Calculated properties

Crystal, Symmetry, Theory, Density of states within about 0.4 eV of the Fermi level [states/eV per atom]
Au3Ag4In5, #8, PBEsol, 0.280
MoAsP, #8, revPBE, 0.328